{"compound": "N_i in an a-HfO2 stack between TaN(001) electrodes with 4.8 O/nm² in excess", "system": "d = 1.6 Å from the electrode's outermost plane, interface 1, 8.0×10¹³ cm^-2", "method": "PBEsol", "remark": "one site in one model; not checked against measurements", "defect formation energy at the electrode Fermi level, referenced to N2 molecules [eV]": 0.45}
{"compound": "hexagonal BeO", "space_group": "P63mc", "system": "(0001) I1 intrinsic stacking fault, biaxially compressed by 2% in the plane, recurring with a period of 51 Å", "method": "TASK on r2SCAN geometries", "remark": "not checked against measurements", "calculated band gap of the perfect crystal [eV]": 10.212}
{"compound": "InGaZnO4 (amorphous, initially bare) after HF adsorption to a surface coverage of 6.0 per square nanometer", "system": "surface unit cell of 1.16 nm²", "method": "r2SCAN+rVV10", "remark": "a rebuilt layer, which a real surface needn't reach; from a provisional projection; one patch of a glass that a learned potential made", "pre-modification mean ICOHP of the back bonds to O that survive, at surface In that becomes bonded to 1 added F [eV]": -4.11, "final-state average ICOHP of the unbroken back bonds to O of surface In atoms having 1 added F neighbors [eV]": -4.02}
{"compound": "gaseous Ir(MeCp)(C4H6)", "system": "name: (butadiene)(methylcyclopentadienyl)iridium", "method": "binary-encounter-Bethe (BEB) theory on Hartree-Fock orbitals with an ωB97M-V threshold", "remark": "not checked against measurements; Hartree-Fock's electronic state may differ from DFT's", "total electron-impact ionization cross section at 8 eV [Å²]": 0.217, "total electron-impact ionization cross section at 10 eV [Å²]": 1.03, "total electron-impact ionization cross section at 12 eV [Å²]": 2.58, "total electron-impact ionization cross section at 15 eV [Å²]": 5.50, "total electron-impact ionization cross section at 20 eV [Å²]": 11.4, "total electron-impact ionization cross section at 30 eV [Å²]": 20.3}
{"compound": "gas-phase dissociative ionization e⁻ + Hdmap → CH2NMe2⁺ + CH3CHOH + 2 e⁻", "system": "parent molecule: 1-dimethylamino-2-propanol", "method": "ωB97M-V//ωB97X-D3(BJ)", "thermochemical onset at 0 K [eV]": 8.85}
{"compound": "gas-phase reaction BCl2(OSiMe3) → BCl2 + OSiMe3", "method": "CCSD(T)//PBE0-D3(BJ)", "remark": "not checked against measurements", "bond dissociation enthalpy at 298 K [kJ mol⁻¹]": 632.8}
{"compound": "exchange reaction C3H4O4 + [SiO(OH)3]⁻ ⇌ H2O + [Si(C3H2O4)(OH)3]⁻ in aq. solution", "system": "ligand, in any protonation state: malonate", "method": "ωB97M-V/C-PCM//B3LYP-D4 with no outer waters", "remark": "not checked against measurements, and ωB97M-V/SMD's mean absolute error on binding constants is 8.1 log units", "decadic logarithm of Keq at 25 °C": 8.9}
{"compound": "CN(ads) on Cu(111)", "system": "0.9 nm² surface supercell", "method": "RPBE//rev-vdW-DF2", "remark": "the surface itself rearranges; at best metastable in rev-vdW-DF2", "coverage-dependent average formation energy per adsorbate, θ = 6.7 nm⁻², relative to CH4, NH3 and H2 in the gas phase [eV]": 3.41}